[harmonic transition-state theory on RPBE//rev-vdW-DF2] cyclo[CCH(O)CH₂CHCHCH]_ad + O_ad → cyclo[CCH(O)CHCHCHCH]_ad + OH_ad on the (101̄1) surface of Ru (remark: a much lower path may exist): log₁₀(k1/s⁻¹), forward step, per site with θ = 1 for each adsorbed reactant, T = 200 °C = -3.1, log₁₀(k1/s⁻¹), forward step, per site with θ = 1 for each adsorbed reactant, T = 300 °C = -0.2, log₁₀(k1/s⁻¹), forward step, per site with θ = 1 for each adsorbed reactant, T = 400 °C = 1.8, log10 of the reverse rate constant in s⁻¹ at 300 °C, per site at unit coverages = 1.4
[harmonic transition-state theory on r2SCAN+rVV10//rev-vdW-DF2] decomposition of surface-bound SiH₂N(CH₃)₂ to surface-bound SiHN(CH₃)₂ and hydrogen adatom on Mo(111) (remark: the same calculation in rev-vdW-DF2 missed its lab check on barriers): log10 of the forward rate constant in s⁻¹ at 200 °C = 10.8, log10 of the forward rate constant in s⁻¹ at 300 °C = 11.3, log10 of the forward rate constant in s⁻¹ at 400 °C = 11.6, log10 of the reverse rate constant in s⁻¹ at 300 °C, per site at unit coverages = 8.8